formula & space group & case & functional & result \\
\hline
Hf7AlN2 & Fm-3m & - & DFT-LDA & density of states within about 0.2 eV of the Fermi energy 0.792 states/eV per atom; Hill-averaged shear modulus G$_{H}$ 81.87 GPa; Hill-averaged Young's modulus 212.5 GPa; C11 292.2 GPa; C12 116.5 GPa; C44 78.12 GPa \\
Zr$_{2}$GeSbTe$_{2}$ & P-4m2 & - & rev-vdW-DF2 & density of states within about 0.2 eV of the Fermi energy 0.371 states/eV per atom \\
Cu$_{5}$Ge & R32 & uniaxial strain ∥ [11-20]: +1.5%, transverse dimensions constant & HSE & density of states within about 0.2 eV of the Fermi energy 0.234 states/eV per atom; strain energy per atom 1.527 meV/atom; σ$_{uniaxial}$ (tensile > 0) 2.463 GPa \\
NbO (niobium monoxide) & P4/nmm & - & GGA-PBEsol & density of states within about 0.2 eV of the Fermi energy 0.705 states/eV per atom; mean Fermi speed 3.516 10⁵ m/s \\
Pd$_{5}$Au & C2/m & - & r²SCAN & density of states within about 0.2 eV of the Fermi energy 1.716 states/eV per atom \\
Y2NiSnO6 & P4/mmm & - & GGA-PBEsol & density of states within about 0.2 eV of the Fermi energy 0.198 states/eV per atom; spin polarisation in the vicinity of the Fermi level 14.47 % \\
Sn$_{2}$Pb$_{3}$Si$_{3}$ & Amm2 & - & r²SCAN & density of states within about 0.2 eV of the Fermi energy 0.119 states/eV per atom \\
LaPd$_{2}$Al$_{2}$ & P4/nmm & +1% biaxial strain parallel to (001) & GGA-PBEsol & density of states within about 0.2 eV of the Fermi energy 0.673 states/eV per atom \\